{"compound": "Y4W2Ge3C3", "space_group": "C2/c", "method": "DFT (r2SCAN)", "electronic DOS at the Fermi energy [per eV per atom]": 0.37}
{"compound": "La3Cu4In7", "space_group": "C2/m", "method": "DFT (r2SCAN)", "electronic DOS at the Fermi energy [per eV per atom]": 0.45}
{"compound": "PdAgZn4", "space_group": "C2/m", "method": "DFT (r2SCAN)", "electronic DOS at the Fermi energy [per eV per atom]": 0.24}
{"compound": "Ba3Nb2O7", "space_group": "Cmmm", "method": "r2SCAN+rVV10", "electronic DOS at the Fermi energy [per eV per atom]": 0.24}